1. hydrogen-terminated silicon (111) with one Si-H bond per top-layer atom, etch step (*Si)GeH3 + H2O(g) → *SiH + GeH3(OH)(g) (H2O breaking the last Ge-Si back bond), 1.15 nm² supercell: r2SCAN+rVV10 zero-point correction to the activation barrier (from the adsorbed state) 0.03 eV, zero-point correction to the transition-state energy (relative to the separated reactants) 0.04 eV, zero-point correction to the adsorption energy before reaction 0.01 eV, zero-point correction to the reaction energy (from the separated reactants to the separated products) -0.01 eV
2. SiO2(101) (α-cristobalite) with 4.9 F nm⁻², ligand transfer F* + AlCl(CH3)2 → CH3* + AlFCl(CH3), which hands CH3 to a top Si atom (originally bonded to 3 O and 1 F), surface unit cell of 1.63 nm²: r2SCAN+rVV10 zero-point correction to the activation barrier (from the adsorbed state) 0.02 eV, zero-point correction to the transition-state energy (relative to the separated reactants) 0.05 eV, zero-point correction to the adsorption energy before reaction 0.03 eV, zero-point correction to the reaction energy (from the separated reactants to the separated products) 0.03 eV